| compound | symmetry | case | functional | remark | result | experiment |
|---|---|---|---|---|---|---|
| RbH | Pm-3m | neutral Rb vacancy, 32-atom cell, Rb-rich | rSCAN | doubtful: it includes the strain energy of another functional's geometry | defect formation energy 2.23 eV | - |
| Sc4InSnC2 | P-6m2 | - | DFT-PBEsol | - | lowest zone-center optical phonon frequency (negative if imaginary) 57.79 cm^-1 | - |
| Cs2Rb2RhO4 | Cm | - | DFT (r2SCAN) | - | atomic volume 23.1 Å3/atom | - |
| SnGeTe3 | - | freestanding sheet | hybrid DFT (HSE06) | doubtful: the average over energy may be far from the value at the Fermi level itself, and can even change the other way | average DOS within approximately ±0.4 eV of the Fermi level 0.329 states/eV per atom | - |
| NiAu2Zn | P4mm | - | DFT-PBEsol | - | Debye temperature (elastic) 201.1 K | - |
| B1 InAs | - | - | PBEsol+D3(BJ) | doubtful: it includes the strain energy of another functional's geometry | heat of formation -0.06 eV/atom | InAs (zincblende, F-43m): formation enthalpy -57.7 kJ/mol (300 K) |
| fcc Fe | - | - | DFT (LDA) | doubtful | average DOS within approximately ±0.4 eV of the Fermi level 1.577 states/eV per atom; largest atomic spin magnetic moment 0.000 μB | ordered moment 0.7 μB (fcc, for Fe, metastable fcc phase) |
| Hf3Pd4Si4 | Immm | Ge substituting for Si (next to 6 Hf, 2 Pd and 1 Si), 5% Ge | DFT (r2SCAN) | - | average DOS within approximately ±0.4 eV of the Fermi level 0.299 states/eV per atom | - |
| Rh3Ni | Pm-3m | (111) facet, 8.6 Å thick layer | DFT (LDA) | doubtful | net magnetization 0.36 μB/atom | - |
| CsRbPdH4 | I-4m2 | - | HISS | doubtful | harmonic average of the effective mass of holes over crystal directions 7.954 m₀ | - |
| CuIn5 | I4/mcm | Au incorporated on the Cu sublattice, 1 in every 4 substituted | DFT-PBEsol | - | average DOS within approximately ±0.4 eV of the Fermi level 0.386 states/eV per atom | - |
| InAl5N3P3 | P3m1 | neutral N interstitial, supercell size: 48 atoms | DFT (r2SCAN) | - | average DOS within approximately ±0.4 eV of the Fermi level 0.123 states/eV per atom | - |